{"compound": "vacuum-separated HfO2 (111) slab containing 5 cation planes and constructed from the non-centrosymmetric orthorhombic structure (space group Pca2_1)", "system": "polar axis along c, 4 H2O adsorbed on each surface and 1 H⁺ transferred from the positive to the negative surface per 45 Å² cell", "method": "r2SCAN+rVV10", "remark": "not checked against measurements", "σ_surf along the 7.11 Å cell vector (tension-positive convention) [N/m]": 0.75, "tension-positive surface stress at right angles to the cell's 7.11 Å side [N/m]": 0.78, "magnitude of the surface shear stress along the 7.11 Å cell edge [N/m]": 0.01}